N on O's site near the interface of amorphous HfO2 on amorphous InGaZn4O7, 1.9 Å into the amorphous InGaZn4O7 from interface 2, at a site bonded to 1 Ga + 1 In + 2 Zn | r²SCAN (remark: one site in one model; a metastable level in HSE06; the glass itself may hold the carrier; includes a wider rearrangement of the stack; not converged with the cell's size; the same calculation in HSE06 missed its lab check) | Fermi level above the amorphous InGaZn4O7 VBM at which charge states +2 and +1 have equal formation energy 0.50 eV | Fermi level above the amorphous InGaZn4O7 VBM at which charge states 0 and -1 have equal formation energy 0.62 eV